First-principles data

Q: What does DFT (PBEsol) give for Cr2N5Zr3 (C2/m, no. 12)?
A: The calculated band gap is 0.0 eV.

Task: estimate the DFT (PBEsol) result for Pb3SSeTe (C2/m, no. 12).
Answer: volume 29 Å³/atom

Q: What does MVS give for Al2Ga3InN6 (P31m, no. 157)?
A: The mean electron mass is 0.23 m_e.

Task: estimate the r2SCAN+D3(BJ)+SOC result for Ag2SiTe3 (Cmc21, no. 36).
Answer: mean electron mass 0.12 m_e

Task: estimate the r2SCAN meta-GGA result for Ni replacing vanadium in NbO4V (Pbcn, no. 60) (1 of 8 replaced).
Answer: density of states within about 0.4 eV of the Fermi level 0.189 states/eV per atom, spin polarisation near the Fermi level 98.13 %, net spin moment of the cell 15 μB and largest spin moment on one atom 1.626 μB

Q: What does DFT-LDA give for Ag5Al (Cmmm, no. 65)?
A: The energy of formation is -0.1 eV/atom.

Q: What does MS-B86bl give for the (11-20) face of N4Nb2TiZr (P3m1, no. 156) (7.5 Å thick)?
A: The work function is 3.6 eV.

Task: estimate the MACE-MPA-0 (machine-learned potential) result for the (010) face of H4MgSr (Cmc21, no. 36) (19.9 Å thick).
Answer: surface energy 0.5 J/m2

Task: estimate the DFT-LDA result for a neutral Sb vacancy (8-fold site) in RbMg4Sb3 (R-3m) (32-atom cell) (remark: doubtful: the moment doesn't fit the electron count, so bands are partly filled on this k-mesh).
Answer: net spin moment of the cell 0.554 μB and largest spin moment on one atom 0.074 μB

Task: estimate the HSE06 hybrid DFT result for CuP2Pd7 (I4/mmm, no. 139) (remark: doubtful).
Answer: density of states within about 0.2 eV of the Fermi level 0.355 states/eV per atom

Q: What does r2SCAN meta-GGA give for a neutral native Mg interstitial in Ga4Mg7 (P-6m2, no. 187) (33-atom simulation cell)?
A: The largest shift of a host atom is 2.504 Å.

Task: estimate the DFT (PBEsol) result for Y replacing Rh in L12 Rh3Ti (1 of 24 replaced).
Answer: substitution energy 1.1 eV